{"compound": "magnesium mercury selenide Mg5Hg2Se7", "space_group": "R3m, rhombohedral", "method": "DFT-PBEsol", "calculated smallest direct gap [eV]": 0.553}
{"compound": "intermetallic MnRu2Ga", "space_group": "R-3m, rhombohedral", "system": "+1.5% biaxial (10-10) strain at constant perpendicular cell length", "method": "DFT-r2SCAN", "density of states within about 0.4 eV of the Fermi level [states/eV per atom]": 0.582, "largest spin moment on one atom [μB]": 3.189, "mean in-plane stress, positive in tension [GPa]": 7.520}
{"compound": "ZnSnGePAs", "space_group": "P1, triclinic", "method": "SOGGA", "density of states within about 0.2 eV of the Fermi level [states/eV per atom]": 0.038}
{"compound": "intermetallic Ir2CoAl3", "space_group": "P4/mmm, tetragonal", "method": "MACE-MPA-0 (machine-learned potential)", "lowest optical phonon at the zone centre (negative if imaginary) [cm⁻¹]": 87.94}
{"compound": "CsPO2", "space_group": "P3121", "method": "DFT-r2SCAN", "calculated band gap [eV]": 3.2}
{"compound": "CdPb3SSe3", "space_group": "Imm2", "system": "Imm2 order with 50% unlike pairs", "method": "DFT-HSE06", "calculated band gap [eV]": 0.9}
{"compound": "ordered Fe3Al2.5Ga1.5", "space_group": "Pm, monoclinic", "method": "DFT-HSE06", "magnetic moment [μB per atom]": 0.9}
{"compound": "Cu3In2Bi", "space_group": "Amm2", "system": "at 2.5 GPa", "method": "DFT-r2SCAN", "volume [Å³ per atom]": 19}
{"compound": "intermetallic Pt3AgAu", "space_group": "P1, triclinic", "method": "DFT (LDA)", "remark": "doubtful: it includes the strain energy of another functional's geometry", "formation energy [eV per atom]": 0.0}
{"compound": "In2Si2O7", "space_group": "C2/m, monoclinic", "system": "pressurized to 3 GPa", "method": "DFT (LDA)", "electron effective mass [electron masses]": 0.37}
{"compound": "RuCrAs2", "space_group": "Pmc21", "method": "v2-sregTM", "density of states within about 0.2 eV of the Fermi level [states/eV per atom]": 0.558, "spin polarisation near the Fermi level [%]": -24.61, "largest spin moment on one atom [μB]": 2.341}
{"compound": "AgGaSe2O8", "space_group": "C2/m, monoclinic", "method": "DFT-HSE06", "formation energy [eV per atom]": -0.9}
{"compound": "gadolinium nickel silicide GdNiSi", "space_group": "I41md, tetragonal", "method": "DFT-HSE06", "calculated band gap [eV]": 0.0}
{"compound": "Mg2BeCd3Te6", "space_group": "P3m1", "system": "-1% biaxial strain in the (0001) plane", "method": "DFT-HSE06", "volume [Å³ per atom]": 32}
{"compound": "VPd6Au2", "space_group": "C2/m", "system": "+1.5% shear strain between [001] and [010]", "method": "DFT-r2SCAN", "magnetic moment [μB per atom]": 0.2}
{"compound": "cesium vanadium selenide CsVSe2", "space_group": "C2/c, monoclinic", "system": "AFM, alternating (110) planes", "method": "DFT-r2SCAN", "magnetic moment [μB per atom]": 0.0}